We ran DFT-PBEsol on LaCePt8 [P4/mmm] (1 + 1 superlattice) and found that its average volume per atom is 18 Å³ per atom.

We ran DFT-PBEsol on intermetallic Fe2MnPt [No. 187] and found that its average volume per atom is 13 Å³ per atom.